Calculated properties

Q: What does PBE0-D3(BJ)/SMD//B3LYP-D4 with no outer waters give for the aqueous equilibrium [ReO3(OH)(H2O)] + C6H8O7 ⇌ [ReO2(C6H6O7)(OH)(H2O)] + H2O (ligand, in any protonation state: citrate) (remark: not checked against measurements, and ωB97M-V/SMD's mean absolute error on binding constants is 9.3 log units)?
A: The log K at 25 °C is -1.9.

Q: What does r2SCAN-D4/SMD//B3LYP-D4 with no outer waters give for the aqueous equilibrium [VO(C2HO4)(OH)(H2O)2]⁺ + C2H2O4 ⇌ [VO(C2HO4)(C2H2O4)(OH)(H2O)2]⁺ (ligand, in any protonation state: oxalate) (remark: not checked against measurements, and ωB97M-V/SMD's mean absolute error on binding constants is 9.3 log units)?
A: The log K at 25 °C is -4.2.

Task: estimate the PBE0-D3(BJ)/SMD//B3LYP-D4 with 12 explicit outer waters result for the reaction [TaO(OH)$_4$(H$_2$O)]⁻(aq) + C$_6$H$_5$NO$_2$(aq) ⇌ [TaO(C$_6$H$_4$NO$_2$)(OH)$_3$]⁻(aq) + 2 H$_2$O (ligand, in any protonation state: picolinate) (remark: not checked against measurements, and ωB97M-V/SMD's mean absolute error on binding constants is 2.5 log units).
Answer: log K at 25 °C 6.9

Q: What does PBE0-D3(BJ)/SMD//B3LYP-D4 with no outer waters give for the aqueous conversion of [Mo(OH)$_4$(H$_2$O)$_2$] and C$_4$H$_6$O$_6$ into [Mo(C$_4$H$_3$O$_6$)(OH)(H$_2$O)$_2$] with elimination of 3 H$_2$O (ligand, in any protonation state: L-tartrate) (remark: not checked against measurements, and ωB97M-V/SMD's mean absolute error on binding constants is 9.3 log units)?
A: The log K at 25 °C is 12.2.

Task: estimate the ωB97M-V/C-PCM//B3LYP-D4 with no outer waters result for the formation of [Hf(C$_6$H$_4$NO$_2$)(OH)$_3$(H$_2$O)$_2$] and H$_2$O from [Hf(OH)$_4$(H$_2$O)$_2$] and C$_6$H$_5$NO$_2$ in aqueous solution (ligand, in any protonation state: picolinate) (remark: not checked against measurements, and ωB97M-V/SMD's mean absolute error on binding constants is 9.3 log units).
Answer: log K at 25 °C 8.6

Task: estimate the ωB97M-V/C-PCM//B3LYP-D4 with no outer waters result for aqueous complex formation ([Zr(OH)$_2$(H$_2$O)$_6$]^2+ + C$_3$H$_4$O$_4$ = [Zr(C$_3$H$_3$O$_4$)(OH)(H$_2$O)$_4$]^2+ + 3 H$_2$O) (ligand, in any protonation state: malonate) (remark: not checked against measurements, and ωB97M-V/SMD's mean absolute error on binding constants is 9.3 log units).
Answer: log K at 25 °C 4.0

Task: estimate the ωB97M-V/SMD//B3LYP-D4 with no outer waters result for the aqueous conversion of [Hf(OH)$_4$(H$_2$O)$_2$] and C$_9$H$_7$NO into [Hf(C$_9$H$_6$NO)(OH)$_3$(H$_2$O)] with elimination of 2 H$_2$O (ligand, in any protonation state: 8-hydroxyquinolinate) (remark: not checked against measurements, and ωB97M-V/SMD's mean absolute error on binding constants is 9.3 log units).
Answer: log K at 25 °C 7.3 and standard Gibbs free energy of reaction at 25 °C -41.5 kJ/mol

Task: estimate the r2SCAN-D4/SMD//B3LYP-D4 with 12 explicit outer waters result for the exchange equilibrium [WO$_4$]^2- + C$_4$H$_6$O$_5$ <=> [WO$_2$(C$_4$H$_3$O$_5$)(OH)]^2- + H$_2$O in aqueous medium (ligand, in any protonation state: L-malate) (remark: not checked against measurements, and ωB97M-V/SMD's mean absolute error on binding constants is 2.5 log units).
Answer: log K at 25 °C 5.5